Computed values

triclinic Cr7IrTa8O32 [P1, No. 1]
functional: r2SCAN+U
remark: the magnetic order is undecided
largest local moment: 2.44 μB
magnetisation μ_0M: 0.07 T
energy gain of the FM state over the most stable alternative spin configuration: -1 meV per magnetic atom

W3Se5S [Cmc21]
functional: HSE06+D3
calculated minimum direct band gap: 1.81 eV
calculated band gap with SOC: 1.11 eV
mass density: 9.71 g/cm³
energy above the convex hull of competing phases: 1 meV per atom